Calculated properties

## Hf12Be4PbSi8Te4 in C2/m, #12
r²SCAN+rVV10 results
energy of formation: -0.75 eV per atom

## KSc4GeS4 in R-3m, #166
r2SCAN meta-GGA results
energy of formation: -1.84 eV per atom

## Ta48Ge15Sb in P1
r2SCAN meta-GGA results
energy of formation: -0.26 eV per atom

## Ba2GeSiN4 in Cmc21, #36
r2SCAN meta-GGA results
energy of formation: -0.74 eV per atom

## Cs2HgSnSe4 in P42/mcm, #132
r²SCAN+rVV10 results
energy of formation: -0.88 eV per atom

## Sr2Fe3CuAs4 in P42/mcm, #132
r2SCAN meta-GGA results
energy of formation: -0.64 eV per atom

## BaMn3Co8Sn3As2 in P4/mmm
r2SCAN meta-GGA results
energy of formation: -0.27 eV per atom

## BeGaSiN3 in Cc, #9
HSE06 hybrid DFT results
energy of formation: -1.03 eV per atom

## Hg2CdS3 in Cmc21, #36
r²SCAN+rVV10 results
energy of formation: -0.39 eV per atom

## K17SrMg9OF35 in I4mm, #107
r²SCAN+rVV10 results
energy of formation: -3.43 eV per atom

## CuZn2AlSi2O8 in R3
HSE06 hybrid DFT results
energy of formation: -2.28 eV per atom

## TiPt2Cd in Pmmn, #59
r2SCAN meta-GGA results
energy of formation: -0.72 eV per atom

## ordered Hf0.25Ti0.75Ir in I4/mmm, #139
r2SCAN meta-GGA results
energy of formation: -0.92 eV per atom

## BaAg2SiSe4 in I-42m
r2SCAN meta-GGA results
energy of formation: -0.93 eV per atom

## Al2SnSi2O8 in P-3, #147
r2SCAN meta-GGA results
energy of formation: -2.82 eV per atom

## Nb5AlSb3 in P63/mcm, #193
r2SCAN meta-GGA results
energy of formation: -0.20 eV per atom